Calculated properties

Ti4CN3 in R-3m by r2SCAN => principal plasma energy ratio ħω_p,mid/ħω_p,max 1, fraction of incident solar radiation absorbed by a flat surface 36 %, daylight transmittance at a film thickness of 10 nm 61 %, plasmonic quality factor −ε_1/ε_2 at 633 nm 0.65, R(633 nm) 46 %, polarization-dependent reflectance difference (633 nm) 3 points
cubic Ti₃AuN in Pm3̄m by r2SCAN => net magnetization 0.23 Bohr magnetons per atom
monoclinic YCr₂SbO₈ in P2₁ by Meep, on r2SCAN+U with the gap of HSE06 => 365 nm extinction ratio as a wire-grid polarizer 4.2 dB, TM transmittance of the wire-grid polarizer at 365 nm 88 %
rhombohedral GeSbTe₃ in R3̄ by r2SCAN+rVV10 => net magnetization 0.00 Bohr magnetons per atom
orthorhombic ZnAl₂GeN₄ in Pmn2₁, temperature: 300 by r2SCAN => largest principal value of the lattice thermal conductivity tensor at 300 K calculated with the r²SCAN functional 75.81 W m⁻¹ K⁻¹, lattice contribution to the thermal conductivity at 300 K (directional average, single isotope per element, r2SCAN + BTE) 76.39 W m⁻¹ K⁻¹, four-phonon (4ph) share of scattering among the phonons responsible for heat transport at 300 K from the Peierls–Boltzmann equation in r2SCAN 3.0 %, r2SCAN BTE mean free path Λ_50 at 50% thermal conductivity accumulation at 300 K 588.5 nm, a-axis lattice thermal conductivity at 300 K (r2SCAN, phonon BTE) 75.81 W m⁻¹ K⁻¹, r2SCAN lattice thermal conductivity κ_L in the b direction at 300 K from the phonon Boltzmann equation 63.25 W m⁻¹ K⁻¹
orthorhombic Fe₅Ga₃ in Cmmm, (221)-oriented surface by r2SCAN => E_surf 1.52 J/m^2
GdV2O4 in I41/amd by HSE06 => calculated smallest direct band-gap energy E_g,dir 1.49 eV, crystallographic density D_x 6.70 g/cm^3, ΔE vs. competing phases 64 meV per atom
monoclinic Mg₂CoNb₂O₈ in C2/c by r2SCAN+U => shear modulus 68 GPa, elastic modulus 177 GPa